Relaxed structures from a DFT study of these cases:
- C on Si's site with added H near the interface of SiO2 on the polar faces of 4H-SiC
- C on Si's site near the interface of SiO2 on the polar faces of 4H-SiC

They can include metastable forms and reference structures, such as a clean host or a free molecule. Learned potentials proposed many of the starting structures, and made any amorphous part.

A periodic cell (C92H9O63Si119, net moment 1 μB), relaxed in r2SCAN:
283
Lattice="11.0972 0 0 -0.4268 11.089 0 -0.8096 0.6209 25.9901" pbc="T T T"
C 4.087 4.614 0.517
C 4.95 1.6 0.648
C 3.177 7.607 0.638
C 7.99 0.99 0.732
C 7.093 3.825 0.708
C 6.168 6.824 0.716
C 8.288 8.994 0.702
C 10.87 0.083 0.759
C 1.912 2.363 0.76
C 10.059 3.016 0.792
C 1.014 5.29 0.787
C 9.209 6.037 0.818
C 0.193 8.266 0.804
C 2.33 10.54 0.761
C 5.307 9.746 0.851
Si 3.648 2.878 1.237
Si 5.807 5.056 1.239
Si 2.819 5.859 1.238
Si 6.629 2.129 1.324
Si 1.897 8.805 1.349
Si 7.042 10.27 1.288
Si 1.474 0.645 1.377
Si 0.645 3.562 1.399
Si 8.777 4.278 1.374
Si 7.866 7.288 1.353
Si 4.861 8.003 1.404
Si 9.991 9.475 1.376
Si 4.044 11.011 1.372
Si 9.656 1.331 1.496
Si -0.207 6.568 1.452
C 5.911 4.928 3.095
C 6.633 2.081 3.215
C 3.645 2.895 3.162
C 8.798 4.314 3.248
C 7.875 7.285 3.233
C 1.882 8.82 3.236
C 7.014 10.24 3.206
C 4.033 11.025 3.247
C 1.475 0.667 3.258
C 9.622 1.36 3.33
C 0.684 3.628 3.274
C 2.881 5.959 3.261
C -0.213 6.567 3.3
C 4.757 7.933 3.324
C 9.994 9.506 3.258
H 5.169 5.652 3.457
Si 5.357 3.315 3.811
Si 7.503 5.542 3.825
Si 6.177 0.386 3.858
Si 3.188 1.179 3.858
Si 0.232 1.9 3.921
Si 8.321 2.603 3.878
Si 2.415 4.164 3.856
Si 10.482 4.833 3.892
Si 1.489 7.103 3.883
Si 9.576 7.793 3.891
Si 6.549 8.488 3.865
Si 3.569 9.312 3.886
Si 0.604 10.033 3.881
Si 8.716 10.721 3.901
C 4.06 6.715 4.025
C 4.357 6.429 5.551
C 5.307 3.377 5.711
C 7.437 5.594 5.715
C 6.571 8.558 5.75
C 6.16 0.415 5.752
C 3.173 1.185 5.76
C 0.195 1.903 5.794
C 8.293 2.628 5.76
C 2.343 4.135 5.753
C 10.438 4.852 5.77
C 1.454 7.096 5.765
C 9.565 7.811 5.772
C 3.577 9.333 5.771
C 0.603 10.04 5.777
C 8.712 10.753 5.78
Si 5.692 5.139 6.252
Si 1.471 0.677 6.406
Si 9.572 1.396 6.383
Si 6.58 2.141 6.367
Si 3.61 2.901 6.384
Si 0.633 3.634 6.384
Si 8.717 4.36 6.363
Si 2.729 5.87 6.37
Si -0.241 6.585 6.379
Si 7.849 7.323 6.36
Si 4.851 8.093 6.358
Si 1.884 8.814 6.403
Si 9.995 9.534 6.403
Si 7.003 10.277 6.396
Si 4.022 11.043 6.394
C 6.566 2.138 8.25
C 8.714 4.368 8.239
C 5.689 5.141 8.175
C 7.846 7.338 8.235
C 1.465 0.681 8.295
C 9.564 1.4 8.256
C 3.603 2.897 8.282
C 0.631 3.638 8.261
C 2.745 5.861 8.268
C -0.232 6.592 8.253
C 4.862 8.072 8.253
C 1.887 8.812 8.289
C 9.995 9.544 8.286
C 6.999 10.288 8.286
C 4.019 11.035 8.29
Si 10.022 3.116 8.85
Si 6.966 3.881 8.806
Si 9.144 6.123 8.829
Si 7.859 0.93 8.913
Si 4.87 1.665 8.939
Si 1.897 2.412 8.925
Si 4.017 4.625 8.899
Si 1.037 5.359 8.909
Si 6.142 6.842 8.87
Si 3.169 7.58 8.918
Si 0.179 8.311 8.909
Si 8.28 9.054 8.904
Si 5.292 9.795 8.918
Si 2.316 10.536 8.923
Si -0.679 11.276 8.912
C 10.033 3.107 10.711
C 6.961 3.868 10.666
C 9.144 6.13 10.678
C 7.861 0.936 10.824
C 1.892 2.421 10.832
C 4.022 4.624 10.813
C 1.036 5.355 10.82
C 6.147 6.84 10.774
C 3.175 7.58 10.823
C 0.176 8.307 10.799
C 8.279 9.056 10.8
C 5.292 9.794 10.824
C 2.311 10.537 10.81
C -0.684 11.286 10.804
C 4.864 1.663 10.867
Si 8.71 4.366 11.1
Si 1.456 0.688 11.417
Si 6.588 2.18 11.445
Si 5.752 5.107 11.386
Si -0.275 6.572 11.403
Si 7.862 7.309 11.389
Si 1.88 8.811 11.427
Si 9.996 9.554 11.405
Si 7.003 10.291 11.443
Si 9.57 1.438 11.457
Si 3.585 2.915 11.498
Si 0.587 3.633 11.459
Si 2.748 5.855 11.456
Si 4.885 8.07 11.464
Si 4.006 11.01 11.483
C 8.716 4.348 12.826
C 1.46 0.689 13.274
C 5.797 5.092 13.268
C -0.303 6.544 13.305
C 7.881 7.282 13.288
C 1.861 8.807 13.302
C 9.999 9.57 13.275
C 7.004 10.291 13.333
C 9.567 1.464 13.438
C 6.602 2.19 13.381
C 0.547 3.637 13.415
C 2.766 5.869 13.364
C 4.902 8.065 13.408
C 4.004 10.992 13.406
C 3.566 2.933 13.464
Si 7.617 5.449 13.802
Si 8.336 2.89 13.887
Si 10.174 4.803 13.855
Si 4.537 6.309 13.928
Si 1.403 7.082 13.905
Si 9.577 7.825 13.856
Si 0.601 10.056 13.897
Si 8.712 10.789 13.939
Si 6.154 0.441 13.968
Si 3.147 1.159 13.969
Si 0.208 1.885 14.002
Si 5.331 3.424 13.964
Si 2.23 4.206 14.049
Si 6.644 8.538 13.97
Si 3.541 9.226 14.039
C 8.698 4.418 15.153
H 1.244 7.154 15.352
O 9.518 7.957 15.488
O 0.657 10.225 15.544
O 6.05 0.454 15.586
O 2.944 1.041 15.602
O 5.498 3.634 15.597
O 4.778 6.173 15.558
O 6.97 8.577 15.605
O 8.716 10.532 15.573
O 0.414 1.672 15.665
O 1.979 4.49 15.667
O 3.317 8.951 15.659
Si 8.469 9.02 16.141
Si 1.518 0.558 16.233
H 8.68 4.46 16.239
Si 5.174 4.923 16.526
H 10.382 1.756 17.104
Si 2.386 5.14 17.105
O 2.431 6.757 17.102
Si 3.07 8.253 17.119
Si 6.209 0.756 17.151
O 7.432 1.796 17.331
O 3.868 4.576 17.415
O 6.266 5.29 17.654
O 8.742 8.969 17.708
O 1.641 0.426 17.834
O 4.868 1.456 17.752
O 4.532 8.184 17.793
O 6.07 10.41 17.863
O 9.999 1.529 17.963
O 2.083 9.116 18.071
O 1.49 4.588 18.335
Si 8.593 2.159 18.398
O 8.717 3.781 18.528
Si 5.569 9.074 18.64
O 8.944 6.492 18.708
Si 8.381 7.997 18.946
Si 1.473 10.336 18.946
Si 4.545 2.221 19.148
O 6.769 8.072 19.051
O 2.981 2.603 19.28
Si 5.873 5.048 19.251
O 5.478 3.492 19.408
Si 8.694 5.086 19.492
Si 1.873 3.707 19.657
H 4.822 5.943 19.723
O 0.059 10.022 19.653
O 8.149 1.457 19.791
O 4.847 9.567 19.985
O 7.216 5.24 20.137
O 0.515 3.008 20.201
O 2.5 10.681 20.174
O 4.963 1.176 20.3
O 9.035 8.604 20.28
O 9.79 4.881 20.655
Si 4.053 10.777 20.679
Si 10.088 9.699 20.823
O 2.437 4.651 20.879
Si 8.667 1.172 21.291
Si -0.524 3.615 21.303
O 9.261 10.999 21.321
O 9.512 2.489 21.738
O 1.074 6.71 21.749
O -0.234 9.024 22.076
O 7.355 0.921 22.229
Si 1.66 5.255 22.176
O 4.513 10.678 22.231
O 0.413 4.232 22.498
Si 0.216 7.643 22.759
Si 5.626 11.511 23.084
O 10.01 6.779 23.223
O 2.541 5.515 23.51
O 5.244 1.567 23.858
O 1.164 7.933 24.044
O 8.912 4.439 24.125
O 4.089 3.682 24.228
O 9.835 2.009 24.311
O 5.09 5.966 24.323
O 3.953 8.157 24.278
O 6.694 8.214 24.294
O 8.708 10.361 24.331
O 6.15 10.615 24.312
O 0.019 11.174 24.339
O 2.625 1.562 24.365
O 2.436 10.106 24.359
Si 9.656 5.865 24.5
Si 3.679 5.164 24.613
Si 4.076 2.186 24.757
Si 5.333 7.489 24.835
Si 2.465 8.547 24.779
Si 7.321 9.648 24.841
Si 1.516 11.294 24.91
Si 9.656 11.593 24.885
Si 8.864 3.087 25.052
O 7.528 2.067 25.322
O -0.023 5.692 25.327
O 8.591 6.746 25.362
H 6.35 4.398 25.607
H 1.014 3.001 25.655
H -0.639 8.835 25.7
H 4.449 10.32 25.748

A periodic cell (C92H9O63Si119, charge +1), relaxed in r2SCAN:
283
Lattice="11.0972 0 0 -0.4268 11.089 0 -0.8096 0.6209 25.9901" pbc="T T T"
C 4.053 4.646 0.498
C 4.926 1.671 0.644
C 3.183 7.646 0.637
C 7.958 1.096 0.728
C 6.15 6.888 0.719
C 8.274 9.053 0.7
C 5.315 9.89 0.718
C 10.844 0.132 0.764
C 1.873 2.399 0.761
C 10.005 3.09 0.796
C 0.997 5.33 0.781
C 9.196 6.096 0.828
C 0.189 8.308 0.803
C 2.317 10.58 0.758
C 6.994 3.954 0.856
Si 3.612 2.91 1.226
Si 2.813 5.872 1.204
Si 7.042 10.371 1.241
Si 5.665 5.182 1.343
Si 7.856 7.343 1.347
Si 4.898 8.173 1.268
Si 1.9 8.835 1.338
Si 4.032 11.081 1.345
Si 1.451 0.673 1.376
Si 6.583 2.213 1.352
Si 0.601 3.602 1.387
Si 8.724 4.356 1.407
Si 9.983 9.516 1.371
Si 9.633 1.396 1.49
Si -0.21 6.61 1.451
C 4.95 8.325 3.118
C 6.586 2.189 3.239
C 3.597 2.892 3.165
C 7.875 7.331 3.231
C 1.925 8.803 3.228
C 7.061 10.377 3.168
C 4.032 11.088 3.227
C 1.46 0.668 3.259
C 9.603 1.42 3.327
C 0.613 3.631 3.268
C 8.693 4.395 3.28
C 5.52 5.203 3.31
C 2.964 5.835 3.273
C -0.162 6.574 3.302
C 10.001 9.526 3.255
H 4.725 7.32 3.462
Si 6.64 8.646 3.807
Si 3.606 9.376 3.84
Si 6.171 0.453 3.857
Si 3.168 1.179 3.856
Si 0.208 1.9 3.927
Si 8.293 2.656 3.899
Si 5.265 3.345 3.88
Si 2.332 4.075 3.869
Si 10.433 4.863 3.906
Si 7.382 5.634 3.898
Si 1.563 7.078 3.902
Si 9.603 7.805 3.892
Si 0.618 10.021 3.88
Si 8.741 10.779 3.892
C 4.322 5.848 3.997
C 4.411 6.19 5.505
C 6.166 0.4 5.746
C 6.587 8.548 5.704
C 3.6 9.283 5.73
C 3.176 1.151 5.757
C 0.189 1.881 5.797
C 8.289 2.624 5.774
C 5.302 3.336 5.756
C 2.318 4.081 5.753
C 10.436 4.842 5.778
C 7.435 5.589 5.764
C 1.488 7.066 5.771
C 9.581 7.798 5.769
C 0.617 10.017 5.772
C 8.717 10.744 5.772
Si 5.734 5.064 6.346
Si 4.876 8.033 6.28
Si 1.472 0.653 6.41
Si 9.568 1.381 6.394
Si 6.586 2.11 6.39
Si 3.6 2.86 6.413
Si 0.616 3.604 6.4
Si 8.724 4.349 6.385
Si 2.728 5.806 6.369
Si -0.228 6.57 6.386
Si 7.862 7.322 6.368
Si 1.902 8.792 6.398
Si 10.005 9.523 6.402
Si 7.009 10.263 6.392
Si 4.035 11.008 6.389
C 5.707 5.096 8.221
C 7.855 7.321 8.235
C 4.871 8.013 8.195
C 1.47 0.655 8.294
C 9.567 1.376 8.261
C 6.574 2.107 8.263
C 3.604 2.862 8.296
C 0.631 3.611 8.268
C 8.722 4.345 8.253
C 2.761 5.821 8.259
C -0.22 6.57 8.252
C 1.902 8.785 8.278
C 10.004 9.523 8.281
C 7.006 10.26 8.277
C 4.027 10.999 8.278
Si 6.984 3.841 8.838
Si 9.154 6.101 8.837
Si 7.866 0.899 8.924
Si 4.877 1.629 8.949
Si 1.898 2.383 8.939
Si 10.027 3.09 8.865
Si 4.024 4.587 8.922
Si 1.043 5.33 8.914
Si 6.156 6.811 8.876
Si 3.18 7.546 8.904
Si 0.19 8.289 8.909
Si 8.29 9.032 8.909
Si 5.299 9.754 8.897
Si 2.324 10.508 8.922
Si -0.673 11.252 8.918
C 10.04 3.081 10.72
C 6.973 3.836 10.685
C 9.153 6.106 10.68
C 7.869 0.906 10.828
C 1.898 2.394 10.836
C 4.029 4.594 10.822
C 1.046 5.33 10.819
C 6.156 6.815 10.773
C 3.187 7.551 10.809
C 0.186 8.283 10.794
C 8.288 9.031 10.798
C 5.299 9.758 10.806
C 2.319 10.51 10.804
C -0.677 11.261 10.804
C 4.872 1.632 10.869
Si 8.721 4.342 11.113
Si 1.463 0.66 11.421
Si 5.761 5.08 11.395
Si -0.265 6.549 11.408
Si 7.871 7.285 11.396
Si 1.89 8.784 11.425
Si 10.006 9.529 11.408
Si 7.009 10.261 11.443
Si 9.577 1.411 11.466
Si 6.597 2.149 11.459
Si 3.592 2.885 11.509
Si 0.595 3.608 11.468
Si 2.757 5.83 11.46
Si 4.893 8.042 11.464
Si 4.015 10.978 11.481
C 8.727 4.325 12.835
C 1.469 0.662 13.273
C 5.806 5.067 13.272
C -0.294 6.52 13.306
C 7.889 7.257 13.29
C 1.871 8.781 13.297
C 10.008 9.544 13.274
C 7.009 10.265 13.329
C 9.575 1.439 13.438
C 6.611 2.163 13.387
C 0.556 3.613 13.417
C 2.775 5.846 13.363
C 4.91 8.04 13.405
C 4.014 10.964 13.4
C 3.575 2.907 13.466
Si 7.625 5.425 13.81
Si 8.345 2.866 13.895
Si 10.185 4.78 13.864
Si 4.545 6.285 13.931
Si 1.412 7.059 13.907
Si 9.585 7.802 13.861
Si 0.61 10.031 13.898
Si 8.719 10.764 13.939
Si 6.161 0.414 13.973
Si 3.157 1.131 13.968
Si 0.218 1.86 14.003
Si 5.339 3.4 13.971
Si 6.652 8.513 13.973
Si 3.549 9.201 14.04
Si 2.238 4.183 14.053
C 8.708 4.396 15.16
H 1.253 7.134 15.354
O 9.524 7.936 15.49
O 0.666 10.201 15.543
O 6.051 0.426 15.587
O 2.957 1.012 15.598
O 5.505 3.614 15.6
O 4.785 6.152 15.558
O 6.977 8.555 15.605
O 8.722 10.511 15.569
O 0.428 1.65 15.661
O 1.986 4.471 15.667
O 3.322 8.928 15.655
Si 8.475 9.001 16.145
Si 1.53 0.535 16.232
H 8.688 4.438 16.246
Si 5.18 4.904 16.53
H 10.402 1.75 17.1
Si 2.393 5.123 17.107
O 2.438 6.739 17.101
Si 3.076 8.236 17.121
Si 6.218 0.743 17.151
O 7.445 1.78 17.314
O 3.873 4.556 17.415
O 4.88 1.451 17.748
O 6.272 5.276 17.656
O 8.748 8.961 17.71
O 4.539 8.172 17.791
O 1.227 11.503 17.831
O 6.076 10.4 17.871
O 10.012 1.528 17.957
O 2.086 9.1 18.07
O 1.493 4.571 18.333
Si 8.603 2.159 18.379
O 8.725 3.781 18.505
Si 5.575 9.06 18.642
O 8.954 6.486 18.701
Si 8.389 7.989 18.948
Si 1.477 10.323 18.943
Si 4.556 2.212 19.148
O 6.777 8.061 19.054
O 2.992 2.594 19.288
Si 5.883 5.036 19.255
O 5.489 3.48 19.416
Si 8.704 5.079 19.479
O 0.057 10.024 19.645
Si 1.881 3.696 19.657
H 4.832 5.932 19.727
O 8.156 1.472 19.778
O 4.849 9.546 19.989
O 7.23 5.229 20.134
O 0.529 2.993 20.211
O 2.501 10.664 20.174
O 4.971 1.158 20.294
O 9.046 8.592 20.284
O 9.802 4.87 20.641
Si 4.055 10.761 20.67
Si 10.086 9.706 20.813
O 2.436 4.655 20.876
Si 8.667 1.182 21.275
Si -0.517 3.61 21.298
O 9.245 10.996 21.313
O 9.524 2.483 21.745
O 1.068 6.721 21.743
O -0.224 9.052 22.075
O 7.346 0.952 22.21
Si 1.653 5.263 22.163
O 4.514 10.671 22.227
O 0.409 4.242 22.499
Si 0.216 7.664 22.744
Si 5.622 11.53 23.055
O 10.002 6.819 23.222
O 2.536 5.528 23.501
O 5.22 1.562 23.849
O 1.163 7.937 24.039
O 8.876 4.505 24.118
O 4.126 3.718 24.221
O 9.753 2.057 24.337
O 5.088 6.002 24.323
O 3.951 8.203 24.285
O 6.695 8.243 24.306
O 2.394 10.137 24.348
O 8.722 10.387 24.34
O 6.177 10.657 24.288
O 0 11.267 24.334
O 2.619 1.61 24.375
Si 9.647 5.911 24.496
Si 3.682 5.192 24.591
Si 4.079 2.223 24.744
Si 5.33 7.522 24.83
Si 2.45 8.578 24.763
Si 7.327 9.682 24.831
Si 1.499 11.341 24.901
Si 9.632 11.648 24.886
Si 8.798 3.165 25.049
O 7.418 2.225 25.327
O -0.032 5.707 25.326
O 8.604 6.799 25.378
H 4.482 10.573 25.619
H 0.979 3.03 25.655
H 6.177 4.612 25.749
H -0.643 8.871 25.698

A periodic cell (C92H9O63Si119, charge +2, net moment 1 μB), relaxed in r2SCAN:
283
Lattice="11.0972 0 0 -0.4268 11.089 0 -0.8096 0.6209 25.9901" pbc="T T T"
C 4.061 4.626 0.439
C 4.93 1.627 0.627
C 6.173 6.865 0.633
C 3.17 7.629 0.56
C 10.847 0.114 0.744
C 7.954 1.045 0.726
C 1.88 2.381 0.735
C 0.973 5.3 0.705
C 8.279 9.027 0.676
C 2.317 10.56 0.728
C 10.008 3.056 0.778
C 7.024 3.895 0.777
C 9.193 6.068 0.795
C 0.184 8.29 0.775
C 5.301 9.803 0.778
Si 2.775 5.858 1.062
Si 3.622 2.887 1.194
Si 5.72 5.147 1.194
Si 4.875 8.056 1.237
Si 7.034 10.316 1.246
Si 6.585 2.176 1.333
Si 7.865 7.324 1.314
Si 1.895 8.821 1.299
Si 4.028 11.033 1.338
Si 1.455 0.659 1.353
Si 0.605 3.581 1.361
Si 8.735 4.324 1.374
Si -0.214 6.589 1.411
Si 9.984 9.502 1.351
Si 9.63 1.366 1.478
C 3.616 2.875 3.135
C 2.977 5.903 3.092
C 1.467 0.667 3.24
C 6.57 2.188 3.224
C 0.643 3.642 3.244
C 8.698 4.378 3.249
C 5.557 5.273 3.152
C 7.899 7.32 3.206
C 4.824 7.826 3.17
C 1.902 8.806 3.2
C 10.002 9.521 3.239
C 7.004 10.287 3.175
C 4.042 10.983 3.223
C 9.594 1.393 3.317
C 4.454 6.333 3.253
C -0.163 6.565 3.268
Si 6.159 0.431 3.847
Si 3.185 1.149 3.841
Si 5.261 3.428 3.822
Si 2.396 4.137 3.803
Si 7.394 5.639 3.835
Si 1.566 7.084 3.833
Si 6.581 8.51 3.814
Si 3.597 9.236 3.842
Si 0.218 1.905 3.904
Si 8.286 2.644 3.876
Si 10.443 4.856 3.877
Si 9.613 7.803 3.871
Si 0.616 10.029 3.862
Si 8.718 10.742 3.883
H 4.423 6.351 4.888
C 6.17 0.419 5.74
C 3.189 1.17 5.746
C 5.311 3.398 5.729
C 2.353 4.137 5.723
C 7.426 5.597 5.732
C 1.512 7.065 5.736
C 6.579 8.555 5.72
C 3.619 9.285 5.744
C 0.205 1.898 5.781
C 8.296 2.633 5.758
C 10.441 4.85 5.756
C 9.589 7.803 5.755
C 0.628 10.024 5.761
C 8.725 10.751 5.766
C 4.458 6.345 5.978
Si 1.485 0.666 6.394
Si 9.58 1.395 6.375
Si 6.587 2.14 6.366
Si 3.615 2.893 6.38
Si 0.64 3.63 6.37
Si 8.726 4.36 6.36
Si 5.748 5.095 6.419
Si 2.742 5.835 6.446
Si -0.211 6.575 6.361
Si 7.865 7.325 6.355
Si 4.894 8.088 6.433
Si 1.914 8.793 6.384
Si 10.015 9.529 6.39
Si 7.015 10.277 6.382
Si 4.041 11.022 6.378
C 8.73 4.359 8.243
C -0.209 6.581 8.243
C 7.862 7.333 8.234
C 1.481 0.671 8.286
C 9.578 1.392 8.252
C 6.581 2.128 8.254
C 3.615 2.888 8.283
C 0.646 3.63 8.256
C 5.739 5.101 8.287
C 2.746 5.837 8.325
C 4.893 8.08 8.309
C 1.912 8.796 8.277
C 10.014 9.535 8.276
C 7.014 10.279 8.28
C 4.037 11.019 8.281
Si 9.166 6.114 8.829
Si 7.877 0.915 8.915
Si 4.885 1.649 8.941
Si 1.912 2.399 8.928
Si 10.041 3.106 8.852
Si 7.002 3.848 8.86
Si 4.036 4.603 8.944
Si 1.046 5.343 8.937
Si 6.171 6.831 8.913
Si 3.19 7.568 8.942
Si 0.202 8.3 8.904
Si 8.3 9.046 8.905
Si 5.315 9.793 8.945
Si 2.336 10.522 8.918
Si -0.66 11.265 8.909
C 10.053 3.093 10.719
C 6.988 3.842 10.706
C 9.162 6.122 10.679
C 7.879 0.922 10.828
C 1.908 2.412 10.834
C 4.039 4.609 10.843
C 1.046 5.342 10.839
C 6.168 6.831 10.804
C 3.193 7.57 10.841
C 0.194 8.296 10.795
C 8.296 9.046 10.801
C 5.311 9.79 10.842
C 2.328 10.525 10.806
C -0.668 11.276 10.801
C 4.88 1.651 10.872
Si 8.727 4.363 11.121
Si 1.47 0.679 11.424
Si 5.771 5.095 11.415
Si -0.263 6.566 11.421
Si 7.88 7.304 11.41
Si 1.892 8.805 11.44
Si 10.01 9.546 11.413
Si 9.584 1.427 11.472
Si 6.605 2.163 11.473
Si 3.599 2.903 11.523
Si 0.6 3.624 11.481
Si 2.76 5.847 11.482
Si 4.9 8.066 11.491
Si 7.02 10.284 11.461
Si 4.018 11.003 11.5
C 8.753 4.329 12.844
C 1.479 0.676 13.276
C 5.824 5.075 13.289
C -0.284 6.533 13.318
C 7.907 7.266 13.301
C 1.878 8.796 13.308
C 10.018 9.557 13.278
C 7.025 10.277 13.343
C 9.587 1.448 13.443
C 6.622 2.171 13.401
C 0.569 3.622 13.423
C 2.786 5.858 13.38
C 4.923 8.053 13.424
C 4.019 10.977 13.413
C 3.586 2.918 13.476
Si 7.639 5.438 13.829
Si 8.355 2.878 13.912
Si 10.198 4.795 13.883
Si 1.42 7.076 13.927
Si 9.597 7.818 13.878
Si 0.617 10.048 13.911
Si 6.166 0.424 13.992
Si 3.163 1.147 13.987
Si 0.227 1.873 14.02
Si 5.348 3.411 13.993
Si 4.556 6.298 13.955
Si 6.663 8.527 13.993
Si 8.729 10.777 13.958
Si 2.246 4.196 14.07
Si 3.554 9.215 14.062
C 8.717 4.41 15.172
H 1.253 7.151 15.371
O 9.54 7.953 15.504
O 6.045 0.418 15.599
O 2.958 1.025 15.612
O 5.513 3.622 15.617
O 4.797 6.157 15.576
O 6.992 8.563 15.617
O 0.668 10.217 15.551
O 8.736 10.521 15.584
O 0.435 1.663 15.672
O 1.98 4.479 15.675
O 3.318 8.931 15.667
Si 8.487 9.012 16.166
Si 1.533 0.546 16.252
H 8.692 4.452 16.257
Si 5.18 4.907 16.556
H 10.413 1.768 17.139
Si 2.385 5.123 17.122
O 2.431 6.739 17.107
Si 3.074 8.234 17.136
Si 6.222 0.732 17.167
O 7.451 1.769 17.304
O 3.866 4.556 17.422
O 6.268 5.274 17.681
O 8.751 8.96 17.729
O 4.887 1.438 17.764
O 4.543 8.16 17.788
O 1.226 11.505 17.846
O 6.085 10.386 17.872
O 10.008 1.513 17.978
O 2.088 9.103 18.076
O 1.477 4.554 18.329
Si 8.595 2.147 18.387
O 8.715 3.77 18.501
Si 5.575 9.049 18.646
O 8.944 6.473 18.695
Si 8.384 7.974 18.957
Si 1.469 10.317 18.956
O 6.772 8.048 19.059
Si 4.551 2.2 19.163
O 2.985 2.578 19.275
Si 5.881 5.027 19.282
O 5.481 3.471 19.429
Si 8.701 5.066 19.478
Si 1.87 3.672 19.649
O 0.043 10.008 19.633
O 8.127 1.456 19.776
H 4.832 5.923 19.756
O 4.833 9.538 19.979
O 0.521 2.963 20.203
O 7.234 5.214 20.151
O 2.486 10.652 20.192
O 4.954 1.147 20.314
O 9.04 8.57 20.294
O 9.809 4.856 20.628
Si 4.043 10.745 20.678
Si 10.077 9.694 20.807
O 2.426 4.634 20.86
Si 8.652 1.163 21.269
Si -0.525 3.586 21.287
O 9.238 10.986 21.298
O 9.504 2.471 21.731
O 1.046 6.697 21.717
Si 1.636 5.243 22.139
O -0.228 9.043 22.066
O 7.344 0.914 22.215
O 4.514 10.633 22.229
O 0.399 4.219 22.489
Si 0.194 7.643 22.715
Si 5.615 11.5 23.054
O 9.971 6.802 23.183
O 2.532 5.509 23.469
O 5.213 1.544 23.825
O 1.153 7.917 24.005
O 8.823 4.476 24.1
O 4.144 3.696 24.196
O 3.951 8.198 24.223
O 6.707 8.244 24.231
O 9.761 2.047 24.313
O 5.089 5.993 24.263
O 2.394 10.138 24.297
O 8.71 10.386 24.312
O 6.149 10.646 24.315
O -0.004 11.247 24.312
O 2.608 1.609 24.354
Si 9.601 5.886 24.447
Si 3.69 5.17 24.536
Si 4.076 2.201 24.722
Si 5.341 7.521 24.745
Si 2.448 8.577 24.693
Si 7.325 9.672 24.804
Si 1.496 11.333 24.869
Si 9.63 11.636 24.862
Si 8.789 3.133 25.032
O 7.432 2.156 25.322
O -0.078 5.663 25.267
O 8.579 6.785 25.345
H 0.982 3.012 25.629
H 6.235 4.512 25.669
H -0.652 8.863 25.669
H 4.459 10.415 25.673
